InH$_2$F in P4/mmm / PW91 / lowest zone-centre optic mode frequency (negative when imaginary) 63.03 cm^-1
simple cubic Si / PBE / mass per unit volume 2.866 g/cm3 / mean nearest-neighbour distance 2.534 Å / lattice parameter a 2.534 Å / mean distance between the silicon site and the 3 closest atoms 2.534 Å; vs measured: Si (Fd-3m): density = 2.3 g/cm³ (bulk)
SnS$_2$, isolated sheet / PBE / lattice parameter a 3.699 Å / mean nearest-neighbour distance 2.597 Å / geometric thickness (center to center of the outermost atoms) 2.958 Å
TiHfMn$_2$O$_6$ in R3 / HSE06 / calculated energy gap 2.6 eV
ZrCr$_2$CN$_2$ in I4mm, (001)-plane biaxial strain: -1.2% / PBEsol / net magnetization 0.6 μB per atom
ordered MnHg0.5Cd0.5 in Fm-3m, -2.4% uniaxial strain along [111] / PBE / net magnetization 0.0 μB per atom
TiZrPb$_2$O$_6$ in R3m, (0001)-plane biaxial strain: -0.5% / r2SCAN / directionally averaged hole effective mass (harmonic mean) 0.659 m_e / ΔE vs. the undeformed cell 0.636 meV per atom / mean in-plane stress (negative in compression) -1.518 GPa
ScGaN2 in R-3m / PBEsol (remark: without LO-TO splitting) / highest Γ-point phonon frequency 637 cm^-1
Si$_2$GeSn in P3m1 / GFN1-xTB (tight binding) / volume per atom 25 Å³/atom
ZnMgTe$_2$ in R3m / BLYP / heat of formation -0.8 eV atom⁻¹
Li3Sb in Fm-3m, on the lattice of Li3Bi / PBEsol / bulk modulus B 26 GPa
Ga4AsP3 in P-43m / PBE / calculated energy gap 1.2 eV; vs measured: GaP0.75As0.25 (alloy, F-43m): band gap = 2.12 eV (300 K, indirect, single-crystal epitaxial film, optical measurement)
S in P3$_2$21, (0001)-plane biaxial strain: -0.75% / HSE06@PBE / calculated E$_g$^dir 3.044 eV
NiPdCo$_5$ in Cm / PBE / volume per atom 12 Å³/atom
B2 AlCo / PBEsol / heat of formation -0.6 eV atom⁻¹; vs measured: formation enthalpy = -26.4 kcal/mol (298 K)
SiGe in R-3m / LAK / heat of formation 0.0 eV atom⁻¹
AgSrSi$_3$ in I4mm / PET-MAD-S 1.6 (machine-learned potential) / bulk modulus B 73 GPa
ZnCdMg$_2$O$_4$ in P4/mmm / LDA (remark: doubtful: the gap is so narrow that the bands may be crossed or inverted) / calculated E$_g$^dir 2.190 eV
Sc$_2$CdO$_4$ in Fd-3m / MACE-MPA-0 (machine-learned potential) / volume per atom 13 Å³/atom
NiPtTe$_2$ in R3m, ε$_{biax}$ = +2.25% in the (0001) plane, all other strains zero / PBE+D3(BJ) / density of electronic states g(E) within roughly 0.2 eV on either side of the Fermi level 0.536 states/eV per atom / average band velocity magnitude at E$_F$ 6.637 10⁵ m/s / ΔE vs. the undeformed cell 13.41 meV per atom / mean in-plane stress (negative in compression) 4.521 GPa
GeMgO$_2$ in P2$_1$/m / PBE+D3(BJ) / directionally averaged hole effective mass (harmonic mean) 1.052 m_e / G$_{Hill}$ 26.81 GPa / E$_{VRH}$ 70.09 GPa / highest Gamma-point phonon wavenumber of the calculated cell 650.0 cm^-1 / Voigt-Reuss-Hill Poisson ratio ν$_{VRH}$ 0.307 / aggregate compressional wave velocity V$_P$ 4.964 km s⁻¹
Al$_3$N$_2$P in P3m1 / r2SCAN+D3(BJ) (remark: doubtful: it includes the strain energy of another functional's geometry) / heat of formation -1.1 eV atom⁻¹
inverse trirutile Cr$_2$TeO$_6$, (001)-plane biaxial strain: +1.5% / PBE (remark: not the ground state) / out-of-plane strain normal to (001) -0.850 %
HgMgSe$_2$ in P-4m2 / LDA / bulk modulus B 53 GPa
ScIn$_3$O$_6$ in R32 / SevenNet-0 (machine-learned potential) / polycrystalline shear wave velocity 3.020 km s⁻¹ / θ$_D$ from elastic constants 429.4 K
WC in Fm-3m / SevenNet-0 (machine-learned potential) / c$_{11}$ 381.9 GPa / c$_{12}$ 326.3 GPa / c$_{44}$ -42.63 GPa
Al$_2$NP in P3m1 / r2SCAN / G$_{Hill}$ 67.81 GPa / E$_{VRH}$ 171.7 GPa / c$_{11}$ 209.1 GPa / c$_{12}$ 75.29 GPa / c$_{13}$ 64.78 GPa / c$_{33}$ 276.9 GPa
Al$_2$InSb$_3$ in Cm, 44% unlike-species pairs, Cm ordering / MACE-MPA-0 (machine-learned potential) / heat of formation -0.1 eV atom⁻¹
Mo$_2$SeS$_3$, isolated sheet, biaxial in-plane strain ε = +0.8% / PBE / electron effective mass 0.45 m_e
ideal β-cristobalite GeO$_2$ / GW (G0W0 from LDA) / calculated E$_g$^dir 6.274 eV; vs measured: GeO2 (rutile, P42/mnm): band gap = 4.68 eV
Al$_4$In$_2$AsPSb$_4$ in P3m1, applied [1-100]–[11-20] shear of +1.12% / r2SCAN (remark: doubtful: it includes the strain energy of another functional's geometry) / ΔE vs. the undeformed cell 0.236 meV per atom
AlBN$_2$ in R3m, (0001)-plane biaxial strain: +0.5% / PBE / calculated E$_g$^dir 3.985 eV